Q: What does MACE-MPA-0 (machine-learned potential) give for Ni₂BaAsSb (I4mm, #107) (+3% axial strain in the [001] direction)?
A: The cell volume per atom is 22.2 Å3/atom.

Task: estimate the AM05 result for BiAlO2Te (I4mm).
Answer: N(E) within ~0.2 eV of EF 0.088 states/eV per atom